Q: What does rev-vdW-DF2 give for SiH₃ on the (321) surface of molybdenum precovered with 5.4 silicon atoms per nm² (A = 1.11 nm²) (remark: an adsorbed state may be short-lived)?
A: The shortest Si–Mo bond length between adsorbate and surface is 2.51 Å, the shortest H–Mo bond length between adsorbate and surface is 1.88 Å and the largest Si-H bond length inside the adsorbate is 1.67 Å.